Calculated properties

Sc6Si2Te3Se (C2) | WC (remark: doubtful: it includes the strain energy of another functional's geometry) | energy of mixing from Sc3SiSe2 and Sc3SiTe2 in the Immm structure: 11.75 meV/atom
Be$_3$CdTe$_4$ (#25) | HSE06 hybrid DFT | computed band gap: 2.43 eV
CuPSe$_2$Tl$_2$ (#119) | vdW-DF3-opt1 | energy of formation: -0.03 eV per atom
CuHfInNi (#216) | GGA-PBEsol | resistivity at 300 K: 22.8 μΩ cm
CaPt$_3$Sc$_2$ (#123) | GGA-PBEsol | resistivity at 300 K: 9.2 μΩ cm
inverse perovskite OSnSr$_3$, +1.6% uniaxial strain along [001], other dimensions held | MACE-MPA-0+D3(BJ) (machine-learned potential) | energy relative to the unstrained cell: 1.956 meV/atom | uniaxial stress, positive in tension: 1.441 GPa
CaAg2S2 (P-3m1) | DFT-LDA | computed band gap: 0.69 eV
Al$_4$As$_3$Ga$_2$N$_3$ (#8) | GGA-PBEsol | shortest distance from N to its first shell of neighbours: 1.873 Å | longest distance from N to its first shell of neighbours: 2.152 Å
Se$_2$Te$_2$WZr (#156) | r2SCAN+rVV10 | density of states within about 0.2 eV of the Fermi level: 0.301 states/eV per atom
Ba$_2$O$_6$PbPt$_2$Sr (#8), +1.6% biaxial strain in the (010) plane, other dimensions held | r2SCAN meta-GGA | energy relative to the unstrained cell: 5.376 meV/atom | mean in-plane stress, positive in tension: 3.064 GPa
BeCN$_2$ (#119), +1.5% biaxial strain in the (001) plane | r2SCAN meta-GGA | volume: 9.7 Å³ per atom
RaSe$_2$Sr (#166) | HSE06 hybrid DFT | computed smallest direct gap: 3.330 eV
GeNb$_4$Sn$_3$ (#215) | GGA-PBEsol | volume: 28.6 Å³ per atom
O$_8$Sr$_6$Zr (#225), +1.5% uniaxial strain along [111] | GGA-PBEsol | static permittivity: 15.5
HgMg$_3$S$_4$ (#215), +1% biaxial strain in the (110) plane | GGA-PBEsol (remark: without LO-TO splitting) | top optical phonon: 339 cm⁻¹
GaK$_2$LuO$_4$ (#10) | DD-RSH-CAM | computed smallest direct gap: 5.997 eV